DFT results

## tetragonal ordered Ba0.25Sr0.25Ca0.5O [P4/mmm]
AM05 results
average electron effective mass: 0.55 m_0

## monoclinic Sc4CB [P2/m]
HISS results
calculated E_gap: 0.00 eV